1. MnBi₂Se₂Te₂ [R3m, #160]: PBE+D3(BJ) lattice constant a 4.162 Å, c-axis lattice parameter 38.97 Å, density 7.549 g/cc, mean nearest-neighbour distance 2.867 Å, average interlayer distance d 12.99 Å
2. PdZrWS₆ [Cm, #8], bismuth incorporated on the sulfur sublattice (site 3 of 6), site fraction 1/18: PBE+D3(BJ) lattice constant a 11.58 Å, unit-cell edge length b 3.247 Å, c-axis lattice parameter 9.788 Å, average bond length at the dopant site (3 nearest neighbors) 2.959 Å, per-atom volume change ΔV/V_0 1.617 %
3. PbSnO₂ [P4/nmm, #129], nitrogen incorporated on the oxygen sublattice (next to 4 Pb), 12.5% N doping, +1.6% biaxial strain in the (001) plane: PBE+D3(BJ) lattice constant a 3.994 Å, c-axis lattice parameter 9.574 Å, average bond length at the dopant site (4 nearest neighbors) 2.290 Å, per-atom volume change ΔV/V_0 -0.898 %
4. CdZnO2 [P-4m2]: PBEsol lattice constant a 3.365 Å, c-axis lattice parameter 4.907 Å, density 6.269 g/cc, mean nearest-neighbour distance 2.036 Å, average distance from Cd to its 4 nearest neighbors 2.189 Å
5. RuCuAl₄ [R3̄m, #166], zinc incorporated on the copper sublattice, Zn doping level: 25%: PBE lattice constant a 4.135 Å, c-axis lattice parameter 20.51 Å, average bond length at the dopant site (8 nearest neighbors) 2.617 Å, per-atom volume change ΔV/V_0 1.175 %
6. Al₄SbAs₃ [P4̄2m, #111], at a (001) biaxial strain of +1.5%: PBEsol lattice constant a 5.891 Å, c-axis lattice parameter 5.699 Å
7. InGaSbAs [R3m], Cd substituting for In, 1 in 7: r2SCAN lattice constant a 4.286 Å, c-axis lattice parameter 21.64 Å, average bond length at the dopant site (4 nearest neighbors) 2.704 Å, per-atom volume change ΔV/V_0 -0.870 %
8. NbSiC₂ [R3m, #160]: PBE lattice constant a 3.207 Å, c-axis lattice parameter 16.69 Å, density 4.858 g/cc, mean nearest-neighbour distance 1.967 Å, minimum atomic pair distance r_min 1.929 Å
9. CsCl-type CoSi [Pm-3m], Ru substituting for Co, 1 in 16: PBE lattice constant a 2.797 Å, average bond length at the dopant site (8 nearest neighbors) 2.478 Å, per-atom volume change ΔV/V_0 1.364 %
10. Hg₂SSe [P3m1, #156], antimony incorporated on the selenium sublattice (site 2 of 3), site fraction 1/9: PBE lattice constant a 4.341 Å, c-axis lattice parameter 21.47 Å, average bond length at the dopant site (4 nearest neighbors) 2.750 Å, per-atom volume change ΔV/V_0 0.977 %
11. TeSe₂ [C2, #5]: PBE (remark: doubtful) lattice constant a 7.706 Å
12. 1T-titanium diselenide, niobium incorporated on the titanium sublattice, biaxial ε_∥ = -3.6% on (0001), doping level 1/9: PBE+D3(BJ) lattice constant a 3.357 Å, c-axis lattice parameter 6.029 Å, average bond length at the dopant site (6 nearest neighbors) 2.563 Å, per-atom volume change ΔV/V_0 0.496 %
13. PdNiSi₂ [Pmn2₁, #31]: PBE lattice constant a 3.414 Å, unit-cell edge length b 5.429 Å, c-axis lattice parameter 5.919 Å, density 6.699 g/cc, mean nearest-neighbour distance 2.357 Å, minimum atomic pair distance r_min 2.355 Å
14. WN (tungsten mononitride) [P3̄m1, #164]: PBEsol lattice constant a 2.824 Å, c-axis lattice parameter 5.754 Å
15. Hf₃S₄Se₂ [C2/m, #12]: PBE+D3(BJ) lattice constant a 18.88 Å, unit-cell edge length b 3.638 Å, c-axis lattice parameter 5.902 Å, density 6.733 g/cc, mean nearest-neighbour distance 2.556 Å, angle between the a and c axes of the conventional cell 90.88 degrees
16. BeO [P42/mnm], Ga substituting for Be, 1 in 16: r2SCAN lattice constant a 4.698 Å, c-axis lattice parameter 2.740 Å, average bond length at the dopant site (4 nearest neighbors) 1.970 Å, per-atom volume change ΔV/V_0 5.851 %